We ran transition-state theory on r2SCAN+rVV10 on the reaction O-H* + Si2Cl6 → O-Si(SiCl3)Cl2* + HCl (first ligand exchange; SiCl3 = trichlorosilyl) on hydroxylated α-Al2O3 substrate, (0001) face, bridging OH site density 15.3 nm⁻² (lateral cell area of 1.37 nm²) (remark: this method missed its lab check on barriers) and found that its log10 of the rate of crossing the barrier in s⁻¹ (from the gas at 1 Torr, per free site, 100 °C) is -3.1, its log10 of the rate of crossing the barrier in s⁻¹ (from the gas at 1 Torr, per free site, 200 °C) is -2.4, its log10 of the rate of crossing the barrier in s⁻¹ (from the gas at 1 Torr, per free site, 300 °C) is -2.0 and its log10 of the rate of crossing the barrier in s⁻¹ (from the gas at 1 Torr, per free site, 400 °C) is -1.6.
When the gas-phase reaction Cu(hfac)(vtms) → Cu(hfac) + SiMe3(vinyl) (hfac: hexafluoroacetylacetonato, vtms: vinyltrimethylsilane) is calculated with PBE0-D3(BJ) (remark: this method missed its lab check), the bond dissociation enthalpy at 298 K is 181.5 kJ/mol and the reaction entropy at 298 K and 1 bar is 186 J/(mol K).
When (benzene)(1,3-cyclohexadiene)ruthenium adsorbed on amorphous HfO2 with 6.7 OH per nm² (coverage 0.84 × 10¹⁴ cm⁻², molecular state) is calculated with r2SCAN+rVV10 (remark: not checked against measurements; one small patch, and a learned potential made the glass), the adsorption energy (negative if bound) is -1.24 eV.
We ran a collision-limit estimate on ωB97M(2)//PBE0-D3(BJ) on the gas-phase reaction GaMe2(dmp) → GaMe2 + dmp (dmp: 3-dimethylaminopropyl) (remark: not checked against measurements) and found that its log10 of an upper bound on the high-pressure rate constant in s⁻¹ (200 °C) is -21.4, its log10 of an upper bound on the high-pressure rate constant in s⁻¹ (300 °C) is -14.0 and its log10 of an upper bound on the high-pressure rate constant in s⁻¹ (400 °C) is -8.8.
When Bi-substituted polar orthorhombic ZrO2 with Bi on 18.8% of cation sites and 4.69% of the O sites vacant to compensate it (cell and ions relaxed to zero stress, single Zr26Bi6O61 SQS cell) is calculated with r2SCAN+rVV10 (remark: not checked against measurements; a more distorted form of the stress-free polar phase is lower), the computed band gap (counting any defect levels) is 2.86 eV.
When a Zn atom (bonded to 4 O; to 5 O without the defect; 3.53 Å from the defect) at interstitial H (charge -1; as a hydroxyl; nearest metals Ga at 2.5 Å, In at 2.6 Å, In at 2.7 Å, Ga at 2.8 Å and In at 3.1 Å) in amorphous phase of In-Ga-Zn-O with 4:1:1 cation stoichiometry is calculated with LAK on r2SCAN geometries (remark: such values missed their lab check; a learned potential made the glass; metals trap two of the electrons, and in HSE06 such forms are almost never as stable as charge +1; includes a lasting rearrangement of the glass), the quadrupole coupling C_Q of ⁶⁷Zn is -30.3 MHz.
We ran r2SCAN on the 12 O atoms (those within 4 Å of the defect) at interstitial H (charge -1; as H on metal; nearest metals In at 1.9 Å, In at 2.0 Å, Ga at 2.6 Å, Ga at 3.1 Å and In at 3.1 Å) in amorphous In-Ga-Zn oxide (In:Ga:Zn = 2:2:1) (remark: not checked against measurements; a learned potential made the glass; usually not the lowest form at this charge; without the cell's charged background, about 0.2 eV higher per unit of positive charge) and found that its mean initial-state O 1s binding-energy shift (relative to the same atoms without the defect) is -0.11 eV.
We ran PBE0-D3(BJ)//ωB97X-D3(BJ) on the gas-phase dissociative electron attachment e⁻ + GeMe3(CH2tBu) → GeMe3 + CH2tBu⁻ (remark: not checked against measurements) and found that its thermochemical threshold energy at 0 K is 3.21 eV.
When the Al(111) surface vacancy (fcc) (unreconstructed surface) is calculated with r2SCAN (remark: not checked against measurements), the Vineyard attempt frequency is 8.3 THz and the magnitude of the saddle's imaginary frequency is 3.1 THz.
When gaseous TaCl4(acac) (name: (acetylacetonato)tetrachlorotantalum) is calculated with binary-encounter-Bethe (BEB) theory on Hartree-Fock orbitals with an ωB97M-V threshold (remark: not checked against measurements; Hartree-Fock's electronic state may differ from DFT's), the total electron-impact ionization cross section at 70 eV is 28.3 Å², the total electron-impact ionization cross section at 100 eV is 27.9 Å², the total electron-impact ionization cross section at 200 eV is 22.4 Å², the total electron-impact ionization cross section at 500 eV is 13.3 Å² and the total electron-impact ionization cross section at 1000 eV is 8.07 Å².
When polar orthorhombic HfO2 (space group 29) with a cation-site Ti fraction of 6.25% (cell and ions relaxed to zero stress, single Hf30Ti2O64 SQS cell) is calculated with HSE06 (remark: not checked against measurements), the mean optical permittivity is 4.51.
We ran transition-state theory on rev-vdW-DF2//r2SCAN+rVV10 on the reaction [C2H3O2]* + Zr(NMe2)4 → NMe2* + [C2H3O2]Zr(NMe2)3* (Zr(NMe2)4 = tetrakis(dimethylamido)zirconium) at a full inhibitor layer of acetic acid (bound by AcOH + OH* → C2H3O2* + H2O; 4.5 per nm²), less one molecule per cell, on hydroxylated m-ZrO2(-111) with 4.5 bridging OH/nm² (surface cell area 1.33 nm², p = 10 Pa) (remark: not checked against measurements; from a constrained structure, not a true saddle; the constraint may raise the top; with estimated vibrations) and found that its log10 of the rate constant of the reaction from the adsorbed state in s⁻¹ (250 °C) is 0.8.
When the gas-phase dissociation GaMe2(OSiH3) → GaMe(OSiH3) + CH3 is calculated with ωB97M-V//ωB97X-D3(BJ) (remark: not checked against measurements), the bond dissociation energy at 0 K is 3.19 eV.
We ran r2SCAN on r2SCAN+rVV10 geometries on one CH4 molecule in OSG network (SiCOH) of composition Si22C22O33H66 with as many CH3 groups as silicon atoms (diffusion bottleneck in a single cell, its center 2.01 Å from the closest atom of the guest-free glass, closest contact d(H···H) = 2.11 Å) (remark: not checked against measurements; the glass is a bond-switching model; what the saddle joins is unconfirmed; a lower path may be missing; the top is approximate, as no saddle converged) and found that its barrier to permeation (highest point of the easiest path through the glass, relative to the free gas) is 0.28 eV and its barrier to diffusion (highest point of the easiest path through the glass, relative to the lowest site) is 0.32 eV.
We ran B3LYP-D4/C-PCM on the second transition state in the aqueous cleavage of the Si-C bond of Si(OH)3-CH2SiH3 (a cluster model of SiC or SiCO) by F⁻ with NH4⁺ (3 further explicit waters, etchant at 1 mol/L, its parts already together, associative path; at this point: Si-C breaks and H transfer) and found that its Si-C distance (bond to the leaving group) is 2.795 Å and its magnitude of the imaginary frequency is 312 cm-1.
When the reaction Ge2H6(g) + H* → GeH3* + GeH4(g) (exchange with a surface group; the molecule's Ge atom gives one of its own H atoms to the leaving group, and takes the surface's) at a surface Si atom at a step's edge on hydrogen-terminated Si(001)-2×1 surface with SB steps in the non-rebonded configuration (lateral cell area of 4.73 nm²) is calculated with ωB97M-V//r2SCAN+rVV10 (remark: not checked against measurements), the activation barrier (from the adsorbed state) is 1.68 eV, the transition-state energy (relative to the separated reactants) is 1.24 eV, the reverse barrier (from the adsorbed products) is 1.55 eV and the overall barrier (largest rise from any state to a later one, desorption included) is 1.68 eV.